Compound	System	Method	Remark	Result
the reaction CH3NC* + O* → CH2NC* + OH* on Mo(110)	-	harmonic transition-state theory on RPBE//rev-vdW-DF2	-	log10 of the forward rate constant in s⁻¹ at 200 °C, per site at unit coverages -5.0; log10 of the forward rate constant in s⁻¹ at 300 °C, per site at unit coverages -2.0; log10 of the forward rate constant in s⁻¹ at 400 °C, per site at unit coverages 0.2; log10 k$_b$ (s⁻¹ per site, unit coverages) at 300 °C 9.5
*H$_2$O + *I → *HI + *OH on W(110)	-	harmonic transition-state theory on r2SCAN+rVV10//rev-vdW-DF2	the same calculation in rev-vdW-DF2 missed its lab check on barriers	log10 of the forward rate constant in s⁻¹ at 200 °C, per site at unit coverages -0.4; log10 of the forward rate constant in s⁻¹ at 300 °C, per site at unit coverages 1.7; log10 of the forward rate constant in s⁻¹ at 400 °C, per site at unit coverages 3.2; log10 k$_b$ (s⁻¹ per site, unit coverages) at 300 °C 11.2
dissociation of adsorbed CH$_3$CO into adsorbed CH$_2$CO and H on Zn-precovered Ir(111) (15.5 Zn atoms per nm²)	cell cross-section 1.03 nm^2	harmonic transition-state theory on rev-vdW-DF2	this method missed its lab check on clean surfaces' barriers	log10(k$_f$/s⁻¹) at 200 °C -3.3; log10(k$_f$/s⁻¹) at 300 °C -0.6; log10(k$_f$/s⁻¹) at 400 °C 1.3; log10 k$_b$ (s⁻¹ per site, unit coverages) at 300 °C 8.5
cyclo[C(O)CCCHCHCHCHCH]* → CCCHCHCHCHCHCO* on Cu(111)	-	harmonic transition-state theory on r2SCAN+rVV10//rev-vdW-DF2	the same calculation in rev-vdW-DF2 missed its lab check on barriers; a lower path, on which other bonds change too, may exist	log10(k$_f$/s⁻¹) at 200 °C -2.2; log10(k$_f$/s⁻¹) at 300 °C 0.5; log10(k$_f$/s⁻¹) at 400 °C 2.4; log10 of the reverse rate coefficient in s⁻¹ at 300 °C 0.7
CHOH* → COH* + H* on Al/Ni-terminated NiAl(110)	-	harmonic transition-state theory on r2SCAN+rVV10//rev-vdW-DF2	the same calculation in rev-vdW-DF2 missed its lab check on barriers	log10(k$_f$/s⁻¹) at 200 °C 7.4; log10(k$_f$/s⁻¹) at 300 °C 8.6; log10(k$_f$/s⁻¹) at 400 °C 9.4; log10 k$_b$ (s⁻¹ per site, unit coverages) at 300 °C 6.0
reaction C2H4* → 2 CH2* on Si-terminated C54-TiSi2(111)	-	harmonic transition-state theory on RPBE//rev-vdW-DF2	-	log10(k$_f$/s⁻¹) at 200 °C 1.5; log10(k$_f$/s⁻¹) at 300 °C 3.6; log10(k$_f$/s⁻¹) at 400 °C 5.1; log10 k$_b$ (s⁻¹ per site, unit coverages) at 300 °C 6.3; log10 of the probability of reaction per surface impingement from the gas at 300 °C -12.7
dissociation of adsorbed Rh(CH$_2$CHCH$_2$)$_3$ into adsorbed Rh(CH$_2$CHCH$_2$)$_2$(CH$_2$CHCH) and H on CH$_2$CHCH$_2$-precovered Rh(111) (3.2 CH$_2$CHCH$_2$ per nm²)	cell cross-section 1.57 nm^2	harmonic transition-state theory on r2SCAN+rVV10//rev-vdW-DF2	the same calculation in rev-vdW-DF2 missed its lab check on clean surfaces' barriers; the slab's lower magnetic state isn't used; may be too fast, as any rise to the separated fragments isn't counted	log10(k$_f$/s⁻¹) at 200 °C 7.5; log10(k$_f$/s⁻¹) at 300 °C 8.4; log10(k$_f$/s⁻¹) at 400 °C 9.1; log10 of the reactive uptake coefficient at 300 °C, excluding site blocking by the layer -4.8
the reaction Ru(CH3NC(CH2)NCH3)(Me-amd)(CO)2* → Ru(Me-amd)(CO)2* + CH3NC(CH2)NCH3* on Ru(10-11)	Me-amd: N,N'-dimethylacetamidinate	harmonic transition-state theory on rev-vdW-DF2	this method missed its lab check on barriers	log10(k$_f$/s⁻¹) at 200 °C 6.8; log10(k$_f$/s⁻¹) at 300 °C 8.0; log10(k$_f$/s⁻¹) at 400 °C 8.8; log10 k$_b$ (s⁻¹ per site, unit coverages) at 300 °C -1.2
elementary step CCHCHCC* + * → CHCHC* + C2* on Al-terminated RuAl(100)	-	harmonic transition-state theory on optB88-vdW//rev-vdW-DF2	the same calculation in rev-vdW-DF2 missed its lab check on barriers	log10(k$_f$/s⁻¹) at 200 °C 3.6; log10(k$_f$/s⁻¹) at 300 °C 5.4; log10(k$_f$/s⁻¹) at 400 °C 6.6; log10 k$_b$ (s⁻¹ per site, unit coverages) at 300 °C 8.2
reaction Al(N(CH3)2)3* → Al(N(CH3)2)2* + N(CH3)2* on Al-terminated γ-TiAl(110)	-	harmonic transition-state theory on r2SCAN+rVV10//rev-vdW-DF2	the same calculation in rev-vdW-DF2 missed its lab check on barriers; the slab's lower magnetic state isn't used	log10(k$_f$/s⁻¹) at 200 °C 5.4; log10(k$_f$/s⁻¹) at 300 °C 6.6; log10(k$_f$/s⁻¹) at 400 °C 7.5; log10 k$_b$ (s⁻¹ per site, unit coverages) at 300 °C 3.7; log10 of the probability of reaction per surface impingement from the gas at 300 °C 0.0
elementary step C$_2$H$_5$* + * → CH$_3$* + CH$_2$* on Si-terminated CoSi$_2$(111)	-	harmonic transition-state theory on optB88-vdW//rev-vdW-DF2	the same calculation in rev-vdW-DF2 missed its lab check on barriers	log10(k$_f$/s⁻¹) at 200 °C -6.0; log10(k$_f$/s⁻¹) at 300 °C -2.8; log10(k$_f$/s⁻¹) at 400 °C -0.5; log10 k$_b$ (s⁻¹ per site, unit coverages) at 300 °C -1.5
reaction N2* → 2 N* on Ru/Si-terminated CsCl-type RuSi(110)	-	harmonic transition-state theory on r2SCAN+rVV10//rev-vdW-DF2	the same calculation in rev-vdW-DF2 missed its lab check on barriers; a much lower path may exist	log10(k$_f$/s⁻¹) at 200 °C -16.3; log10(k$_f$/s⁻¹) at 300 °C -11.4; log10(k$_f$/s⁻¹) at 400 °C -8.0; log10 k$_b$ (s⁻¹ per site, unit coverages) at 300 °C -7.7; log10 of the probability of reaction per surface impingement from the gas at 300 °C -22.0
scission of CH$_2$CHCH* into CHCHCH* and H* on the (100) face of the δ phase of Ni$_2$Si terminated by Ni (axes b < a < c)	-	harmonic transition-state theory on r2SCAN+rVV10//rev-vdW-DF2	the same calculation in rev-vdW-DF2 missed its lab check on barriers	log10(k$_f$/s⁻¹) at 200 °C 8.3; log10(k$_f$/s⁻¹) at 300 °C 9.1; log10(k$_f$/s⁻¹) at 400 °C 9.7; log10 k$_b$ (s⁻¹ per site, unit coverages) at 300 °C 7.9
CH$_2$CC* → CHCC* + H* on Al/Ir-terminated IrAl(110)	-	harmonic transition-state theory on rev-vdW-DF2	this method missed its lab check on barriers	log10(k$_f$/s⁻¹) at 200 °C 1.4; log10(k$_f$/s⁻¹) at 300 °C 3.5; log10(k$_f$/s⁻¹) at 400 °C 5.0; log10 k$_b$ (s⁻¹ per site, unit coverages) at 300 °C 6.9
reaction SiH$_2$I(a) → SiHI(a) + H(a) on PtSi(011), Si termination, b < a < c axis convention	-	harmonic transition-state theory on r2SCAN+rVV10//rev-vdW-DF2	the same calculation in rev-vdW-DF2 missed its lab check on barriers	log10(k$_f$/s⁻¹) at 200 °C 6.1; log10(k$_f$/s⁻¹) at 300 °C 7.2; log10(k$_f$/s⁻¹) at 400 °C 8.0; log10 k$_b$ (s⁻¹ per site, unit coverages) at 300 °C 4.6
elementary step SiH$_3$Cl* + * → SiH$_2$Cl* + H* on tetragonal MoSi$_2$(112) with Si termination	-	harmonic transition-state theory on rev-vdW-DF2	this method missed its lab check on barriers	log10(k$_f$/s⁻¹) at 200 °C 8.6; log10(k$_f$/s⁻¹) at 300 °C 9.0; log10(k$_f$/s⁻¹) at 400 °C 9.4; log10 k$_b$ (s⁻¹ per site, unit coverages) at 300 °C 0.4; log10 of the probability of reaction per surface impingement from the gas at 300 °C -3.2
Ta(NH)F$_2$* → TaF$_2$* + NH* on the N-terminated ε-TaN(10$\bar{1}$1) surface	-	harmonic transition-state theory on rev-vdW-DF2	this method missed its lab check on barriers; the saddle has no imaginary mode on a rigid slab	log10(k$_f$/s⁻¹) at 200 °C 5.4; log10(k$_f$/s⁻¹) at 300 °C 6.7; log10(k$_f$/s⁻¹) at 400 °C 7.6; log10 k$_b$ (s⁻¹ per site, unit coverages) at 300 °C 8.0
the reaction SiCl2N(CH3)2* → N(CH3)2* + SiCl2* on Si-terminated IrSi(011) (axes b < a < c)	-	harmonic transition-state theory on optB88-vdW//rev-vdW-DF2	the same calculation in rev-vdW-DF2 missed its lab check on barriers	log10(k$_f$/s⁻¹) at 200 °C 8.3; log10(k$_f$/s⁻¹) at 300 °C 9.2; log10(k$_f$/s⁻¹) at 400 °C 9.8; log10 k$_b$ (s⁻¹ per site, unit coverages) at 300 °C 8.7
reaction iPr-amd* → CH3CH(CH3)NCCH3* + CH3CH(CH3)N* on Ni/Si-terminated NiSi(111)	iPr-amd: N,N'-diisopropylacetamidinate	harmonic transition-state theory on r2SCAN+rVV10//rev-vdW-DF2	the same calculation in rev-vdW-DF2 missed its lab check on barriers	log10(k$_f$/s⁻¹) at 200 °C 8.0; log10(k$_f$/s⁻¹) at 300 °C 8.9; log10(k$_f$/s⁻¹) at 400 °C 9.6; log10 k$_b$ (s⁻¹ per site, unit coverages) at 300 °C 1.0
AlH(N(CH$_3$)$_2$)* → AlH* + N(CH$_3$)$_2$* on the Al-terminated Al$_3$Ta(110) surface	-	harmonic transition-state theory on r2SCAN+rVV10//rev-vdW-DF2	the same calculation in rev-vdW-DF2 missed its lab check on barriers	log10(k$_f$/s⁻¹) at 200 °C 1.8; log10(k$_f$/s⁻¹) at 300 °C 3.7; log10(k$_f$/s⁻¹) at 400 °C 5.1; log10 k$_b$ (s⁻¹ per site, unit coverages) at 300 °C 9.6
Al(CH$_3$)F* → Al(CH$_3$)* + F* on the Al-terminated Al$_3$Ti(110) surface	-	harmonic transition-state theory on r2SCAN+rVV10//rev-vdW-DF2	the same calculation in rev-vdW-DF2 missed its lab check on barriers	log10(k$_f$/s⁻¹) at 200 °C 6.9; log10(k$_f$/s⁻¹) at 300 °C 8.0; log10(k$_f$/s⁻¹) at 400 °C 8.7; log10 k$_b$ (s⁻¹ per site, unit coverages) at 300 °C 11.5
the reaction CH2CH* → CH2C* + H* on Si-terminated tetragonal WSi2(112)	-	harmonic transition-state theory on rev-vdW-DF2	this method missed its lab check on barriers; the barrier may be too low, as DFT didn't follow the whole path	log10(k$_f$/s⁻¹) at 200 °C 4.0; log10(k$_f$/s⁻¹) at 300 °C 5.7; log10(k$_f$/s⁻¹) at 400 °C 6.8
the reaction Al(CH3CH(CH2)CH3)2(Me-amd)* → Al(CH3CH(CH2)CH3)(Me-amd)* + CH3CH(CH2)CH3* on Al/Sc-terminated Al3Sc(111)	Me-amd: N,N'-dimethylacetamidinate	harmonic transition-state theory on r2SCAN+rVV10//rev-vdW-DF2	the same calculation in rev-vdW-DF2 missed its lab check on barriers	log10(k$_f$/s⁻¹) at 200 °C 4.9; log10(k$_f$/s⁻¹) at 300 °C 6.2; log10(k$_f$/s⁻¹) at 400 °C 7.1; log10 k$_b$ (s⁻¹ per site, unit coverages) at 300 °C 0.6; log10 of the probability of reaction per surface impingement from the gas at 300 °C -1.4
the reaction Al(C2H5)3Cl* + Rh(PF3)2* → Al(C2H5)2Cl* + Rh(C2H5)(PF3)2* on Al/Rh-terminated RhAl(110)	-	harmonic transition-state theory on optB88-vdW//rev-vdW-DF2	the same calculation in rev-vdW-DF2 missed its lab check on barriers; only an estimate, as no saddle converged; further bonds break past the saddle	log10 of the forward rate constant in s⁻¹ at 200 °C, per site at unit coverages 1.6; log10 of the forward rate constant in s⁻¹ at 300 °C, per site at unit coverages 3.4; log10 of the forward rate constant in s⁻¹ at 400 °C, per site at unit coverages 4.8; log10 k$_b$ (s⁻¹ per site, unit coverages) at 300 °C 1.9
the reaction TaCl5* → TaCl4* + Cl* on Si-terminated TaSi2(10-12)	-	harmonic transition-state theory on rev-vdW-DF2	this method missed its lab check on barriers	log10(k$_f$/s⁻¹) at 200 °C 10.2; log10(k$_f$/s⁻¹) at 300 °C 10.7; log10(k$_f$/s⁻¹) at 400 °C 11.0; log10 k$_b$ (s⁻¹ per site, unit coverages) at 300 °C 6.3; log10 of the probability of reaction per surface impingement from the gas at 300 °C 0.0
reaction CH3C(CH2)CH2* → tmm* + H* on Al-terminated θ-CuAl2(001)	tmm: trimethylenemethane	harmonic transition-state theory on optB88-vdW//rev-vdW-DF2	the same calculation in rev-vdW-DF2 missed its lab check on barriers	log10(k$_f$/s⁻¹) at 200 °C 3.6; log10(k$_f$/s⁻¹) at 300 °C 5.3; log10(k$_f$/s⁻¹) at 400 °C 6.5; log10 k$_b$ (s⁻¹ per site, unit coverages) at 300 °C 2.3